Q: What does B2GP-PLYP-D3(BJ)//ωB97X-D3(BJ) give for the gas-phase dissociative ionization e⁻ + Nb(NtBu)Br3 → NbBr3 + NtBu⁺ (rearranged) + 2 e⁻ (remark: not checked against measurements; the double hybrid and the other functionals disagree)?
A: The thermochemical threshold energy at 0 K is 12.20 eV.

Task: estimate the r²SCAN-D4//ωB97X-D3(BJ) result for the gas-phase DEA channel Co(CO)2(NO)(NH3) + e⁻ → Co(CO)2(NO)⁻ + NH3 (remark: not checked against measurements).
Answer: thermochemical threshold energy at 0 K -0.93 eV

Q: What does r²SCAN-D4//ωB97X-D3(BJ) give for the gas-phase dissociative electron attachment e⁻ + SiFClBr2 → SiClBr2⁻ + F (remark: not checked against measurements)?
A: The thermochemical threshold energy at 0 K is 3.45 eV.

Q: What does PBE0-D3(BJ)//ωB97X-D3(BJ) give for the gas-phase ion-pair formation e⁻ + Ni(MeCp)2 → Ni(MeCp)⁺ + MeCp⁻ + e⁻ (remark: not checked against measurements; a ground state's spin is unsure)?
A: The thermochemical threshold energy at 0 K is 8.49 eV.